HSE06 gives Ca on Al's site next to interstitial Cu in α-Al2O3 (space group R-3c) (charge +2, spin 1, about C1 symmetry, nucleus: O with 1 Cu at 1.92 Å and 4 Al at 1.93 to 2.13 Å, 1.92 Å from the atom with the most spin) a ¹⁷O hyperfine coupling (Axx + Ayy + Azz)/3 of -18.7 MHz, an anisotropic ¹⁷O hyperfine coupling constant b (A∥ = a + 2b) of -14.6 MHz, an e²qQ/h for ¹⁷O of -3.33 MHz, a quadrupole asymmetry parameter of 0.89, a Voronoi atomic spin population ρ of 0.153 electrons and an integrated s spin density inside the atomic PAW sphere of 0.006 electrons.
RPBE on r²SCAN geometries predicts that the recoil ejection of HfCl from the surface of clean amorphous HfO2 after replacing O with 2 Cl at 0.8 nm⁻² (HfCl kicked as a unit along the outward surface normal, shared ligands included, bound by 5 Hf-O and 1 Cl-Hf bonds, Hf 1.50 Å below the topmost atom, 1.19 nm² supercell, T = 0 K) (remark: not checked against measurements; a learned potential made the glass) has a frozen-fragment dissociation energy for loss of neutral HfCl of 18.21 eV.
a mean-field microkinetic model on r²SCAN+rVV10//rev-vdW-DF2 (worse than guessing on published processes) predicts that the thermal MoSi2 ALD cycle MoI4/purge/SiH3CH3/purge on Si-terminated hex-MoSi2(10-11) (doses: 10 Pa for 2 s then 100 Pa for 10 s, with 5 s purges) (remark: this model missed its lab check; growth from the precursor alone may be false; saturation is unsure, as dense layers rebuild the surface; unlimited, CVD-like growth from an endless supply of gas, off the film's composition, with solid C favoured) has a net growth per cycle (GPC) of Mo at 400 °C of 110 atoms/nm² and a net growth per cycle (GPC) of Si at 400 °C of 0.67 atoms/nm².
r²SCAN molecular dynamics gives one impact of a neutral 25 eV Ar atom on SiO2(101) (α-cristobalite), 4.9 nm⁻² single silanols + 2.5 nm⁻² added HF (normally incident, aimed 1.30 Å from O at depth 1.1 Å and 0.26 Å from Si at depth 2.1 Å, substrate temperature 0 K, depths relative to the highest substrate atom, negative above it) (remark: one trajectory, not a mean) a depth z of the projectile 38.7 fs into the simulation of 0.37 angstrom, a depth z of the projectile 44.7 fs into the simulation of 0.69 angstrom, a depth z of the projectile 80.7 fs into the simulation of 0.22 angstrom, a depth z of the projectile 101.7 fs into the simulation of -0.31 angstrom, a depth z of the projectile 121.2 fs into the simulation of -0.85 angstrom and a depth z of the projectile 160.2 fs into the simulation of -1.94 angstrom.
optB88-vdW//rev-vdW-DF2 predicts that HCOOH(ads) → CHOH(ads) + O(ads) on Ru(0001) at a F precoverage of 11.8 nm⁻² (lateral cell area: 1.02 nm²) (remark: the same calculation in rev-vdW-DF2 missed its lab check on clean surfaces' barriers) has a reaction barrier measured from the adsorbed reactant of 1.82 eV, an activation energy of the reverse reaction from the separately adsorbed products of 0.52 eV, an apparent activation energy relative to the gas-phase reactant of 0.40 eV and a difference in gas-referenced transition-state energy between the covered and clean surfaces (covered − clean) of 0.64 eV.
transition-state theory on ωB97M-V//r²SCAN+rVV10 gives the reaction O-La(iPrCp)2* + H2O → O-La(iPrCp)(OH)* + iPrCpH (co-reactant's ligand exchange; following O-H* + La(iPrCp)3 → O-La(iPrCp)2* + iPrCpH; the grafted La is bonded to one O and two OH of the surface) on hydroxylated hexagonal La2O3(0001) with a surface OH concentration of 10.0 × 10¹⁴ cm⁻² (lateral cell area of 1.20 nm²) (remark: r2SCAN+rVV10 missed its lab check on barriers; the barrier may be largely the molecule's release from another site; the products lie above the transition state) a log k (base 10, s⁻¹) referenced to the adsorbed state, T = 300 °C of 5.3 and a log k (base 10, s⁻¹) referenced to the adsorbed state, T = 400 °C of 6.4.
PBEsol on r²SCAN geometries predicts that interstitial B (1.7 Å into the amorphous SiO2 from the electrode's outer plane; nearest its centre are B at 0.0 Å, O at 1.4 Å and O at 1.4 Å) in a stack of a-SiO2 between two Mo(110) contacts (1.8 extra O/nm²) (remark: atoms' shifts narrowly missed their lab check; one small model of the interface; the stack has a lower, rebuilt form; includes a wider rearrangement of the stack) has an initial-state shift in the 2p binding energy of one silicon atom caused by the defect centered 2.9 Å away of 0.67 eV, an initial-state shift in the 3d binding energy of one molybdenum atom caused by the defect centered 3.1 Å away of 0.07 eV, an initial-state shift in the 1s binding energy of one oxygen atom caused by the defect centered 3.4 Å away of 0.46 eV, a defect-induced initial-state O 1s binding-energy shift for one atom 3.6 Å from the defect center (lower-valued of 2 site types at that distance) of -0.15 eV, an initial-state O 1s core-electron binding energy shift (ΔCEBE) induced by the defect on one atom lying 3.6 Å from its centre, the higher in value of 2 classes at that radius of 0.41 eV and a defect-induced initial-state O 1s binding-energy shift for one atom 3.7 Å from the defect center (lower-valued of 2 site types at that distance) of 0.07 eV.
HSE06 (relaxed in HSE06) + transition-state theory with r²SCAN prefactors gives an O vacancy in amorphous In-Ga-Sn oxide (In:Ga:Sn = 1:1:1) (mean over sites) (remark: a learned potential made the glass; not checked against measurements) a log10(k/s⁻¹) for the lowest-barrier vacancy jump at 100 °C, q = +2 of 2.6, a log10(k/s⁻¹) for the lowest-barrier vacancy jump at 250 °C, q = +2 of 5.6 and a log10(k/s⁻¹) for the lowest-barrier vacancy jump at 400 °C, q = +2 of 7.2.
r²SCAN gives an O atom (bonded to 2 In and 2 Zn; 2.85 Å from the defect) at interstitial H (charge -1; as H on metal; nearest metals In at 1.8 Å, Ga at 2.2 Å, Zn at 2.6 Å, Zn at 2.7 Å and Ga at 2.9 Å) in amorphous oxide with a metal composition of In:Ga:Zn = 5:1:6 (remark: not checked against measurements; a learned potential made the glass; usually not the lowest form at this charge; without the cell's charged background, about 0.2 eV higher per unit of positive charge; with the core hole its sign may differ) an initial-state O 1s core-level shift (CLS) from the mean O binding energy in the defect-free film of 0.20 eV and an initial-state ΔBE(O 1s) vs. the same atom without the defect of -0.02 eV.
r²SCAN with a full core hole gives an O atom (neighbours In at 2.01 Å (which has 4 O), Zn at 2.01 Å (4 O), Zn at 2.12 Å (4 O), Zn at 2.27 Å (4 O); 2.29 Å from the defect) at an O vacancy (charge 0; the missing O was bonded to 1 In and 3 Zn; nearest metals Zn at 1.7 Å, Zn at 1.9 Å, Zn at 2.0 Å, In at 2.6 Å and Zn at 3.1 Å) in amorphous indium zinc oxide with an atomic In:Zn ratio of 1:5 (remark: such values missed their lab check; a learned potential made the glass; it may ionize in a larger cell) an O K-edge absorption onset shift relative to the same atom without the defect of -0.72 eV and an O K-edge XAS centroid shift vs. the same atom in the defect-free structure of -0.54 eV.
HSE06 predicts that substitutional sulfur on the oxygen site in ordered Hf0.5Zr0.5O2 (space group No. 7) (O site, 2 Hf + 2 Zr neighbours at a mean 2.19 Å, net moment 0 μB at charge +6 and 1 μB at charge +5) (remark: it has rearranged away from the named sites; one charge is never the lowest (negative U); an unsure charge correction; a lower structure may be missing; the host also self-traps holes; such energies were too low in their lab check) has a vertical transition energy for radiative hole capture, initial charge state +5 of 0.51 eV and an optical ionization energy (vertical) for hole detrapping from charge +6 of 4.56 eV.
HISS predicts that the hydrogen interstitial in beta-SiC (spin-polarized, total moment 1 μB at charge state 0 and 0 μB at charge state -1, not the lowest-energy structure but a metastable one at charge state 0) (remark: one charge is never the lowest (negative U); such values missed their lab check) has an emission linewidth at 0 K for electron capture by the 0 charge state of 0.48 eV and an emission linewidth at 0 K for hole capture by the -1 charge state of 0.49 eV.
PBEsol on HSE06 geometries gives the silicon-titanium pair (Si_Zr–Ti_Zr) in baddeleyite (ZrO2) (charge -1, spin 1/2, about C1 symmetry, nucleus: O with 1 Si at 1.65 Å, 1 Ti at 2.03 Å and 1 Zr at 2.10 Å, 2.03 Å from the atom with the most spin) a ¹⁷O hyperfine coupling (Axx + Ayy + Azz)/3 of 3.33 MHz, an anisotropic ¹⁷O hyperfine coupling constant b (A∥ = a + 2b) of -0.82 MHz, an e²qQ/h for ¹⁷O of 1.80 MHz and a Voronoi atomic spin population ρ of 0.007 electrons.
RPBE-D3(0) on r²SCAN+rVV10 geometries gives single N atom on free-standing 1L h-BN with a single B vacancy rimmed by 3 substitutional O atoms (remark: r2SCAN+rVV10 missed the one such barrier measured; a trap on the path costs more to leave; the highest hop lies on one face, not in the crossing; the atom probably desorbs more easily than it passes; the top is a crossing of two spin states, not a saddle; changing places with one of the sheet's atoms may be far easier; partly strain, at r2SCAN+rVV10's lattice constant) a ΔE‡ for passage through the sheet (from the landing site) of 0.72 eV.
rev-vdW-DF2//r²SCAN+rVV10 predicts that ClF3 adsorbed on Ge(100)-(2×1), with one OH and one H on each dimer, and every OH on the same side of the row (coverage 0.78 per nm², reacted: split into FCl (unbound) and 2 × F (on Ge), 2 Cl-F bonds opened) (remark: not checked against measurements; other products may be lower) has a reactive adsorption energy from the gas (negative if exothermic) of -4.76 eV.
HSE06-D3(BJ)//r²SCAN+rVV10 gives the reaction AsH2C(CH3)3(g) + CH3* → AsHC(CH3)3* + CH4(g) (exchange with a surface group; the molecule's H atom bonds to the surface group's C atom, and the rest of the molecule stays on the surface) at a surface Ga atom on otherwise clean GaP(110) (a neighbouring P bears H, 1.25 nm² cell) (remark: its k-points omit Γ, so the gap may be too wide) a calculated electronic gap of the thin slab model with its surface states prior to the reaction step of 2.38 eV, a vacuum-referenced highest occupied level of the unreacted slab of -5.88 eV, a lowest unoccupied energy level of the starting slab with respect to vacuum of -3.50 eV, a calculated thin-slab Eg at the TS including surface states of 2.44 eV, a calculated thin-slab Eg including surface states after reaction and desorption of any gaseous byproduct of 2.06 eV and a vacuum-aligned highest occupied eigenvalue of the slab in the final state without any gas-phase product of -5.55 eV.